| Compound | Symmetry | Case | Theory | Remark | Result |
|---|---|---|---|---|---|
| Fe13Sn3 | Pm-3m | - | r²SCAN | - | net moment 2.1 μB/atom |
| Er3CuAu2Al3 | P-62m | (20-21) surface | r²SCAN | - | surface energy 1.4 J/m2 |
| ordered Mg0.5Zn0.5S | I-42d | - | r2SCAN+rVV10 | - | energy of formation -1.3 eV/atom |
| antifluorite Li2Se | - | - | r2SCAN+rVV10 | - | net moment 0.0 μB/atom |
| Ba6BiP3 (001) surface | P2_1/m | - | r²SCAN | may be polar | surface energy 0.5 J/m2 |
| Li2Ca6Tl | P-62m | - | r²SCAN | - | volume 36 Å³/atom |
| Sm2CoGa8 | P4/mmm | - | r²SCAN | - | volume 18 Å³/atom |
| Ag24NiSb7O32 | C2 | - | r²SCAN | - | computed band gap 0.1 eV |
| Bi3SbSe6 (10-2) surface | P2_1/m | - | r2SCAN+D4 | - | surface energy 0.2 J/m2 |
| BaIn2Ge2 | P-3m1 | - | r²SCAN | - | shear modulus 27 GPa; Young's modulus 69 GPa |
| SrMn2F6 (101) surface | Pnma | - | HSE06, as a correction to r2SCAN+U+rVV10 | edges about 0.3 eV deeper on a face of like energy | ionisation energy by HSE06 6.46 eV; electron affinity by HSE06 at the most stable face 1.21 eV |
| Ca5Hg3 | I4/mcm | - | r2SCAN+rVV10 | - | shear modulus 10 GPa; Young's modulus 26 GPa |
| Ba7SnTa32O88 | P312 | - | r²SCAN | - | volume 13 Å³/atom |
| Sc3GaO6 | Ia-3 | - | the study of doping limits (r2SCAN, against HSE06's band edges) | - | p-type doping limit above the valence-band top 0.94 eV; n-type doping limit below the conduction-band bottom 0.21 eV |
| MgTaRu2 | Fm-3m | neutral missing Ru atom (v(Ru)) | r²SCAN | - | change of the net moment by a vacancy 0.00 μB |
| TmPt3Ga2 | P6_3/mmc | - | r²SCAN | - | volume 17 Å³/atom |